ZrSHBr, neutral S-on-Br antisite in a sheet, periodic cell with 48 atoms / r²SCAN+rVV10 (remark: doubtful) / work function 6.98 eV
Mg6In2N (Fm-3m), (111) surface, 15.3 Å film / PBEsol / work function 3.93 eV
MgHf2Ni2 (P4/mbm), (100) surface, 10.8 Å film / vdW-DF-cx / work function 3.95 eV
InAgAu(110) surface (I4mm), thickness t = 6.7 Å / OFR2 / work function 4.23 eV
Bi2Au3Mg8(010) surface (Cmmm), thickness t = 21.9 Å / WC / work function 4.09 eV
NbCoAl (Pnma), (010) surface, 7.7 Å film / HSEsol / work function 4.73 eV
CoTeBr (Pmmn), freestanding sheet, number of layers: 2 / LDA / work function 5.88 eV
IrV5(100) surface (Cmmm), thickness t = 8.5 Å / r2SCAN / work function 4.88 eV
Al4Cu2Fe(0001) surface (R-3m), thickness t = 19.7 Å / MS-B86bl (remark: doubtful) / work function 4.39 eV
AgZnTe2 (I-42d), (110) surface, 4.4 Å film / HSE06 / work function 5.94 eV
MoPd8 (I4/mmm), (110) surface, 17.4 Å film / MGGAC / work function 4.83 eV
Mg2La3Au3Sn (Amm2), (010) surface, 13.1 Å film / r²SCAN+SOC / work function 3.02 eV
PdCu3, (100) film, about 7 Å thick / r2SCAN / work function 4.67 eV
Cu5Ag(010) surface (Cmmm), thickness t = 10.9 Å / HISS / work function 4.40 eV
HfSeTe (C2/m), freestanding sheet, 1L / rVV10 / work function 4.92 eV
SnWS4 (Pmmn), freestanding sheet, 1L / r²SCAN+rVV10 / work function 6.06 eV
MoNb2Hf(110) surface (P4/mmm), thickness t = 6.8 Å / LDA / work function 4.71 eV
YbNiGa (Pnma), (001) surface, 11.0 Å film / HSEsol / work function 2.61 eV
PtIr2Fe, (100) slab, ~8 Å thick, outermost Fe replaced by Mn / PBEsol / work function 5.21 eV
Zn2AgBa(11-20) surface (R-3m), thickness t = 4.5 Å / PBEsol / work function 3.11 eV
CoCrP(001) surface (Pnma), thickness t = 9.9 Å / PBEsol / work function 4.40 eV
Pd3Mg2Sb(10-10) surface (P-3m1), thickness t = 11.7 Å / vdW-DF3-opt1 / work function 4.47 eV
GaIn4As5(100) surface (I-4), thickness t = 4.7 Å / MS0 / work function 4.36 eV
PtSbAs(100) surface (P21/c), thickness t = 12.5 Å / r2SCAN / work function 4.88 eV
BiZnTi(100) surface (I4/mmm), thickness t = 12.5 Å / PBEsol / work function 4.00 eV
Ti3WC4(100) surface (I4/mmm), thickness t = 8.6 Å / PBEsol / work function 4.04 eV
AlRh2Mg2(100) surface (P4/mbm), thickness t = 12.6 Å / PBEsol / work function 3.76 eV
CaYS2 (P63/mmc), (11-20) surface, 5.8 Å film / r2SCAN / work function 2.51 eV
SnAg4Se5(001) surface (I4/m), thickness t = 10.9 Å / r2SCAN / work function 4.96 eV
Heusler AlCo2Nb(110) surface, thickness t = 6.3 Å / SOGGA / work function 4.43 eV
Cu3SrSi2(10-10) surface (P63/mmc), thickness t = 7.0 Å / HSE06 / work function 4.08 eV
La4Ga2Al (R-3m), (10-11) surface, 4.4 Å film / r2SCAN / work function 2.35 eV